Calculated properties

formula  method  remark  reaction energy (each species adsorbed separately) [eV]
elementary step CHCHCHCH* + * → CHCHCHC* + H* on Ru(0001)  r2SCAN+rVV10//rev-vdW-DF2  not checked against measurements  -0.41